DFT results

(100)-oriented tetragonal V₃Ti surface in P4/nmm, no. 129, 7.5 Å thick layer / PBEsol / surface energy: 2.40 J/m²